Computed values

Calculations on AgCo2Zr2 (space group No. 71) (under biaxial strain of +1.5% in the (001) plane) with HSEsol (remark: without LO-TO splitting) yield a maximum zone-center phonon frequency (no LO-TO splitting) of 305 cm⁻¹.

With DFT-PBEsol, we obtain for Ba2LiAuAs2 (space group P-6m2) a lowest q = 0 optical phonon frequency ν_opt (minus sign if imaginary) of 63.25 cm⁻¹.

Calculations on TiSi2C3 (space group P3m1) with PET-OMat-S (machine-learned potential) (remark: without LO-TO splitting) yield a maximum zone-center phonon frequency (no LO-TO splitting) of 793 cm⁻¹.

Calculations on MgScTa (space group No. 156) with DFT-HSE06 yield a lowest q = 0 optical phonon frequency ν_opt (minus sign if imaginary) of 113.1 cm⁻¹.